First-principles data

When Na2AgIrF8 in P2/m is calculated with r²SCAN, the E_f is -2.1 eV per atom.

We ran r²SCAN on Al2FeMgLa in P4/mmm and found that its L* value is 75, its CIE 1976 a* coordinate is -2, its b* (CIELAB color) is 1 and its colour coordinate C* (CIELAB) is 2.

When CuC10O2N2H8S2 in P-1 is calculated with r2SCAN+rVV10, the 2p-projected electron count per N site in the occupied bands is 2.3, the centroid of the occupied N 2p PDOS (E_VBM = 0) is -7.08 eV, the 1s-projected electron count per H site in the occupied bands is 0.6, the centroid of the occupied H 1s PDOS (E_VBM = 0) is -6.69 eV, the 3d-projected electron count per Cu site in the occupied bands is 9.3 and the centroid of the occupied Cu 3d PDOS (E_VBM = 0) is -2.64 eV.

When Si2C2H3Cl5 in P-1 is calculated with r2SCAN+rVV10, the E_f is -0.9 eV per atom.

When Bi4PtMg10 in I4/m is calculated with r2SCAN+rVV10, the CBM effective mass is 0.13 m₀.

When CrPtSbO6 in P4_2nm is calculated with r2SCAN+U, the electron effective mass mn* (density of states) is 2.8 m₀, the CB effective density of states at 300 K is 1.2e+20 cm^-3, the spacing of the two lowest conduction bands in the spin channel of the CBM is 0.00 eV, the effective mass (holes) is 7.5 m₀, the effective hole mass for density of states calculations is 13 m₀ and the Nv at 300 K is 1.2e+21 cm^-3.

When Sn2OF2 in P42/nmc is calculated with r²SCAN, the effective mass of electrons in the (001) plane is 0.47 m₀ and the electron m* (∥ c) is 1.8 m₀.

We ran r²SCAN on InAu4Ag3 in I4/mmm and found that its ε″ (interband, 0.5 eV) is 100, its ε″ (interband, 0.75 eV) is 62, its ε″ (interband, 1 eV) is 21, its ε″ (interband, 1.25 eV) is 11, its ε″ (interband, 1.5 eV) is 6.4 and its ε″ (interband, 2 eV) is 5.8.

When CuTlRbCl4 in P2_1/m is calculated with r2SCAN+U+rVV10, the abs(m_spin) on Cu (SOC) is 0.58 μ_B.

We ran r²SCAN on LiTaTe3O12 in P1 and found that its Ta quadrupolar coupling constant CQ (absolute value) is 690 MHz and its max. NQR freq. (Ta) is 147 MHz.

We ran r2SCAN+rVV10 on ScYLa2O in P4/mmm and found that its Vzz(Sc) is 2.76 ×10²¹ V/m², its η of the EFG at Sc is 0.00, its Sc quadrupolar coupling constant CQ (absolute value) is 14.7 MHz, its max. NQR freq. (Sc) is 3.15 MHz, its Vzz(O) is -2.28 ×10²¹ V/m² and its η of the EFG at O is 0.00.

We ran r²SCAN on Ir2EuLaB2N2 in P4mm and found that its E_f is -1.2 eV per atom.

We ran r²SCAN on TaCdSbO6 in P-31c and found that its average Bader charge of Cd is 1.45 e, its average Bader charge of Ta is 3.02 e, its average Bader charge of Sb is 3.07 e and its average Bader charge of O is -1.26 e.

We ran r²SCAN on Zr4C2PS in P-6m2 and found that its ε′(633 nm) is 2.3 and its imaginary part of the dielectric constant at a wavelength of 633 nm is 12.

When LaNi4Si4 in I4/m is calculated with r²SCAN, the ε″ (interband, 0.5 eV) is 32, the ε″ (interband, 0.75 eV) is 26, the ε″ (interband, 1 eV) is 17, the ε″ (interband, 1.25 eV) is 17, the ε″ (interband, 1.5 eV) is 17 and the ε″ (interband, 2 eV) is 25.

We ran r²SCAN on GaPd2Y2 in Immm and found that its Y 4d PDOS at EF (states/eV/Y atom) is 0.61, its Pd 4d PDOS at EF (states/eV/Pd atom) is 0.20, its Ga 4s PDOS at EF (states/eV/Ga atom) is 0.029 and its Ga 4p PDOS at EF (states/eV/Ga atom) is 0.72.

We ran r2SCAN+rVV10 on Ba2GeS5 in Cm and found that its S–S nearest-neighbor distance is 2.08 Å, its minimum Ge–S interatomic distance is 2.19 Å and its minimum Ba–S interatomic distance is 3.20 Å.

We ran r²SCAN on Sn3In4AgBa2 in P-4m2 and found that its energy width ΔE of the hyperbolic window is 0.00 eV and its average interband ε₂ between 800 and 2500 nm is 35.

When C12H14MnN4O14 in P-1 is calculated with r2SCAN+U+rVV10, the net spin moment is 0.1 μB/atom.

When Y2NiGaGe5 in Amm2 is calculated with r²SCAN, the elastic tensor component C44 is 56.9 GPa, the elastic tensor component C55 is 54.9 GPa and the elastic tensor component C66 is 64.1 GPa.

When La2ScCu2 in P4/mbm is calculated with r²SCAN, the ε″ (interband, 3 eV) is 10 and the ε″ (interband, 5 eV) is 4.5.

We ran r²SCAN on ScMnCo in Imma and found that its elastic tensor component C44 is 47.7 GPa, its elastic tensor component C55 is 76.8 GPa and its elastic tensor component C66 is 59.6 GPa.

We ran r²SCAN on WNiLa3O6S3 in P6_3/m and found that its magnetisation μ0M is 0.055 T and its P(EF) is 100 %.

We ran r²SCAN on AuPdCaSr in F-43m and found that its ε″ (interband, 0.5 eV) is 7.5, its ε″ (interband, 0.75 eV) is 3.7, its ε″ (interband, 1 eV) is 5.4, its ε″ (interband, 1.25 eV) is 8.8, its ε″ (interband, 1.5 eV) is 18 and its ε″ (interband, 2 eV) is 16.